formula & symmetry & case & theory & remark & result \\
\hline
MnP-type RhSi & - & (101)-oriented single crystal, current in the (101) plane at 90° to [010], completely diffuse boundary scattering at the surfaces & r2SCAN + a Boltzmann size-effect model & not checked against measurements; its bulk resistivity comes from a calculation that missed its lab check & ρ(295 K) of a square wire, w = h = 5 nm 303 uOhm cm; ρ(295 K) of a square wire, w = h = 10 nm 222 uOhm cm; ρ(295 K) of a square wire, w = h = 20 nm 182 uOhm cm \\
InTi$_{2}$C MAX phase & - & (10$\bar{1}$1)-oriented single crystal, current in the (10$\bar{1}$1) plane at 90° to [$\bar{1}$2$\bar{1}$0], completely diffuse boundary scattering at the surfaces & r2SCAN + a Boltzmann size-effect model & not checked against measurements; its bulk resistivity comes from a calculation that missed its lab check & ρ(295 K) of a square wire, w = h = 5 nm 162 uOhm cm; ρ(295 K) of a square wire, w = h = 10 nm 104 uOhm cm; ρ(295 K) of a square wire, w = h = 20 nm 73.4 uOhm cm \\
Cu$_{2}$YSi$_{2}$ & I4/mmm & no grain boundaries, completely diffuse surface scattering, orientation average & r2SCAN + a Boltzmann size-effect model & not checked against measurements; its bulk resistivity comes from a calculation that missed its lab check & ρ(295 K) of a square wire, w = h = 5 nm 40.8 uOhm cm; ρ(295 K) of a square wire, w = h = 10 nm 25.3 uOhm cm; ρ(295 K) of a square wire, w = h = 20 nm 17.4 uOhm cm; ρ(295 K) of a square wire, w = h = 50 nm 12.7 uOhm cm \\
L10 PdZn & P4/mmm & (101) top surface, current in that plane and perpendicular to [010], single crystal with fully diffuse surfaces & r2SCAN + a Boltzmann size-effect model & not checked against measurements; its bulk resistivity comes from a calculation that missed its lab check & ρ(295 K) of a square wire, w = h = 5 nm 25.6 uOhm cm; ρ(295 K) of a square wire, w = h = 10 nm 14.5 uOhm cm; ρ(295 K) of a square wire, w = h = 20 nm 8.92 uOhm cm \\
GaAu$_{2}$Mg & P6$_{3}$/mmc & single-crystalline, (10$\bar{1}$1) top surface, I ∥ [$\bar{1}$2$\bar{1}$0], specularity parameter p = 0 at all surfaces & r2SCAN + a Boltzmann size-effect model & not checked against measurements; its bulk resistivity comes from a calculation that missed its lab check & ρ(295 K) of a square wire, w = h = 5 nm 27.8 uOhm cm; ρ(295 K) of a square wire, w = h = 10 nm 17.0 uOhm cm; ρ(295 K) of a square wire, w = h = 20 nm 11.6 uOhm cm \\
Cu$_{2}$CaGe$_{2}$ & I4/mmm & (111)-oriented single crystal, current in the (111) plane at 90° to [1$\bar{1}$0], completely diffuse boundary scattering at the surfaces & r2SCAN + a Boltzmann size-effect model & not checked against measurements; its bulk resistivity comes from a calculation that missed its lab check & ρ(295 K) of a square wire, w = h = 5 nm 24.8 uOhm cm; ρ(295 K) of a square wire, w = h = 10 nm 16.0 uOhm cm; ρ(295 K) of a square wire, w = h = 20 nm 11.6 uOhm cm \\
TiSi2-type TiGe$_{2}$ & - & (111)-oriented top face, current lying in the (111) plane and normal to [1$\bar{1}$0], single-crystalline, specularity p = 0, setting with a < b < c & r2SCAN + a Boltzmann size-effect model & not checked against measurements; its bulk resistivity comes from a calculation that missed its lab check & ρ(295 K) of a square wire, w = h = 5 nm 39.6 uOhm cm; ρ(295 K) of a square wire, w = h = 10 nm 26.6 uOhm cm; ρ(295 K) of a square wire, w = h = 20 nm 19.9 uOhm cm \\
Al4Ca & I4/mmm & (001) top surface, current along [100], single crystal with fully diffuse surfaces & r2SCAN + a Boltzmann size-effect model & not checked against measurements; its bulk resistivity comes from a calculation that missed its lab check & ρ(295 K) of a square wire, w = h = 5 nm 43.7 uOhm cm; ρ(295 K) of a square wire, w = h = 10 nm 30.6 uOhm cm; ρ(295 K) of a square wire, w = h = 20 nm 24.0 uOhm cm \\
Co$_{2}$YSi$_{2}$ & I4/mmm & (110)-oriented single crystal, current in the (110) plane at 90° to [1$\bar{1}$0], completely diffuse boundary scattering at the surfaces & r2SCAN + a Boltzmann size-effect model & not checked against measurements; its bulk resistivity comes from a calculation that missed its lab check & ρ(295 K) of a square wire, w = h = 5 nm 22.8 uOhm cm; ρ(295 K) of a square wire, w = h = 10 nm 15.4 uOhm cm; ρ(295 K) of a square wire, w = h = 20 nm 11.5 uOhm cm \\
NiCaN & P4$_{2}$/mmc & single-crystalline, (111) top surface, I ∥ [1$\bar{1}$0], specularity parameter p = 0 at all surfaces & r2SCAN + a Boltzmann size-effect model & not checked against measurements; its bulk resistivity comes from a calculation that missed its lab check & ρ(295 K) of a square wire, w = h = 5 nm 25.5 uOhm cm; ρ(295 K) of a square wire, w = h = 10 nm 14.1 uOhm cm; ρ(295 K) of a square wire, w = h = 20 nm 8.31 uOhm cm \\
CdPt & P4/mmm & (110)-oriented single crystal, current in the (110) plane at 90° to [001], completely diffuse boundary scattering at the surfaces & r2SCAN + a Boltzmann size-effect model & not checked against measurements; its bulk resistivity comes from a calculation that missed its lab check & ρ(295 K) of a square wire, w = h = 5 nm 30.6 uOhm cm; ρ(295 K) of a square wire, w = h = 10 nm 17.6 uOhm cm; ρ(295 K) of a square wire, w = h = 20 nm 11.0 uOhm cm \\
BaAg5 & P6/mmm & (10-11) top surface, current along [-12-10], single crystal with fully diffuse surfaces & r2SCAN + a Boltzmann size-effect model & not checked against measurements; its bulk resistivity comes from a calculation that missed its lab check & ρ(295 K) of a square wire, w = h = 5 nm 79.0 uOhm cm; ρ(295 K) of a square wire, w = h = 10 nm 59.5 uOhm cm; ρ(295 K) of a square wire, w = h = 20 nm 48.8 uOhm cm \\